Q: What does r2SCAN give for the (10-10) face of SrAl (P6_3/mmc, hexagonal) (11.6 Å slab)?
A: The density of states N(E) averaged over approximately EF ± 0.2 eV is 0.752 states/eV per atom.

Task: estimate the r2SCAN result for the (001) surface of Cr (Pm-3n) (10.7 Å film).
Answer: density of states N(E) averaged over approximately EF ± 0.2 eV 1.046 states/eV per atom

Q: What does N12-SX give for the (11-20) face of ScInAl (P-6m2, hexagonal) (13.9 Å slab)?
A: The density of states N(E) averaged over approximately EF ± 0.2 eV is 0.318 states/eV per atom.

Task: estimate the PBEsol result for the (010) face of NiPS (P2_1/c, monoclinic) (5.5 Å slab).
Answer: density of states N(E) averaged over approximately EF ± 0.2 eV 0.844 states/eV per atom

Task: estimate the r2SCAN result for the (11-20) face of CaZnPb (P6_3mc, hexagonal) (11.8 Å slab).
Answer: density of states N(E) averaged over approximately EF ± 0.2 eV 0.149 states/eV per atom

Task: estimate the r2SCAN result for the (100) face of CaPdCuGa2 (I-4m2, tetragonal) (4.2 Å slab).
Answer: density of states N(E) averaged over approximately EF ± 0.2 eV 0.536 states/eV per atom

Task: estimate the HSE06 result for a (010) film of MgPdF4 (~13 Å thick ({110} of the parent tetragonal lattice), outermost F replaced by Cl).
Answer: density of states N(E) averaged over approximately EF ± 0.2 eV 0.248 states/eV per atom

Task: estimate the r2SCAN+D3(BJ)-ATM result for the (110) face of Ti6N5 (C2/m, monoclinic) (8.5 Å slab).
Answer: density of states N(E) averaged over approximately EF ± 0.2 eV 0.513 states/eV per atom

Q: What does HSE06 give for EuAu2Ge2 (I4/mmm, tetragonal)?
A: The density of states N(E) averaged over approximately EF ± 0.2 eV is 0.264 states/eV per atom, the spin polarization near EF is 4.77 % and the maximum local spin moment is 6.959 Bohr magnetons.

Q: What does optB88-vdW give for a (001) film of La3Ga2Ge4 (around 8 Å in thickness, indices relative to the ordered structure's axes, outermost Ga exchanged for Zn)?
A: The density of states N(E) averaged over approximately EF ± 0.2 eV is 0.428 states/eV per atom.

Task: estimate the r2SCAN+D3(BJ) result for the (010) face of Sr8MgIn2 (Immm, orthorhombic) (9.6 Å slab).
Answer: density of states N(E) averaged over approximately EF ± 0.2 eV 0.773 states/eV per atom

Q: What does MS-B86bl give for Ta3W2Ru (P4/mmm)?
A: The density of states N(E) averaged over approximately EF ± 0.2 eV is 0.525 states/eV per atom.

Q: What does LDA give for CaLaCo4As4 (P4/mmm, tetragonal)?
A: The density of states N(E) averaged over approximately EF ± 0.2 eV is 0.603 states/eV per atom, the spin polarization near EF is 7.44 % and the maximum local spin moment is 0.680 Bohr magnetons.

Q: What does vdW-DF3-opt1 give for La2RhSn4 (Amm2, orthorhombic)?
A: The density of states N(E) averaged over approximately EF ± 0.2 eV is 0.552 states/eV per atom.

Task: estimate the HSE06 result for the (11-20) face of La2RhSe (R-3m, rhombohedral) (6.2 Å slab).
Answer: density of states N(E) averaged over approximately EF ± 0.2 eV 0.444 states/eV per atom

Task: estimate the AM05 result for ScNbGe (P4/nmm, tetragonal).
Answer: density of states N(E) averaged over approximately EF ± 0.2 eV 1.026 states/eV per atom